rock-salt lead monoselenide (space group Fm-3m, cubic), Pd incorporated on the Pb sublattice | DD-RSH-CAM (remark: this charge state isn't settled) | r_min(Pd–Se), charge state q = 0: 2.56 Å | Δr(Pd) from the lattice site, q = 0: 0.01 Å | r_min(Pd–Se), charge state q = -2: 2.54 Å | Δr(Pd) from the lattice site, q = -2: 1.61 Å
MgZnSe2 (space group P-4m2), Pd on Mg's site, an ordered alloy | DD-RSH-CAM | r_min(Pd–Se), charge state q = +1: 2.47 Å | Δr(Pd) from the lattice site, q = +1: 0.01 Å | r_min(Pd–Se), charge state q = 0: 2.51 Å | Δr(Pd) from the lattice site, q = 0: 0.17 Å | r_min(Pd–Se), charge state q = -1: 2.53 Å | Δr(Pd) from the lattice site, q = -1: 0.06 Å